{"compound": "MgZnO2", "space_group": "R-3m", "method": "SevenNet-l3i5+D3(BJ) (machine-learned potential)", "energy of formation [eV per atom]": -2.10}